Formula	Symmetry	Method	Result
cubic Rb₃TaTe₄	I-43m, No. 217	r2SCAN+rVV10	enthalpy of formation -0.9 eV per atom
monoclinic Ba₂CuGa	P2₁/m, No. 11	r2SCAN	N(E_F) 0.58 per eV per atom
Na2Ti6O13	C2/m	r2SCAN	minimum titanium–oxygen bond distance d_min 1.76 Å; minimum sodium–oxygen bond distance d_min 2.46 Å
tetragonal Fe₃Ni₁₂Al	P4/mmm, No. 123	r2SCAN	volume magnetization μ_0M 1.13 T; electron spin polarisation at ε_F -47 %